Simulation summary

- Cs2VO3 (Cmcm, No. 63), transition: Curie: r2SCAN+U fit to orders Curie–Weiss temperature ΘCW from exchange parameters fitted to magnetic orderings 127 K, width of the magnon spectrum from mapping the energies of magnetic orders onto a spin model 129 meV
- AgCrSe2 (R3m, No. 160), transition: Curie: r2SCAN fit to orders Curie–Weiss temperature ΘCW from exchange parameters fitted to magnetic orderings 313 K, width of the magnon spectrum from mapping the energies of magnetic orders onto a spin model 89 meV, Dsw (energy-mapping method) 80 meV Å²
- CaCrSiO4 (F222, No. 22), transition: Néel: r2SCAN+rVV10 fit to orders Curie–Weiss temperature ΘCW from exchange parameters fitted to magnetic orderings -1039 K
- Na2FeScO4 (R-3m, No. 166), transition: Curie: r2SCAN+U fit to orders Curie–Weiss temperature ΘCW from exchange parameters fitted to magnetic orderings 48 K
- FeOF (Pmn2_1, No. 31), transition: Néel: r2SCAN fit to orders Curie–Weiss temperature ΘCW from exchange parameters fitted to magnetic orderings -1890 K, width of the magnon spectrum from mapping the energies of magnetic orders onto a spin model 145 meV, spin-wave velocity vsw from exchange constants fitted to different magnetic orders 49.9 km/s
- MnO (P63/mmc), transition: Néel: r2SCAN+U fit to orders Curie–Weiss temperature ΘCW from exchange parameters fitted to magnetic orderings -512 K, width of the magnon spectrum from mapping the energies of magnetic orders onto a spin model 35 meV, spin-wave velocity vsw from exchange constants fitted to different magnetic orders 12.9 km/s; vs expt.: MnO (fcc, Fm-3m): Curie-Weiss temperature = -610 K
- cubic KMnF3, transition: Néel: r2SCAN+U fit to orders Curie–Weiss temperature ΘCW from exchange parameters fitted to magnetic orderings -134 K, width of the magnon spectrum from mapping the energies of magnetic orders onto a spin model 13 meV, spin-wave velocity vsw from exchange constants fitted to different magnetic orders 4.7 km/s; vs expt.: Curie-Weiss temperature = -158 K (single crystal, Curie-Weiss fit above 200 K, magnetic susceptibility)
- Sr2Fe2O5 (C2/c, No. 15), transition: Néel: r2SCAN+rVV10 fit to orders Curie–Weiss temperature ΘCW from exchange parameters fitted to magnetic orderings -1623 K, width of the magnon spectrum from mapping the energies of magnetic orders onto a spin model 155 meV, spin-wave velocity vsw from exchange constants fitted to different magnetic orders 50.4 km/s